Computed values

formula	functional	theoretical band gap [eV]	experiment
diamond cubic Si	HSE	1.3	band gap 1.12 eV (adamantine, 300 K)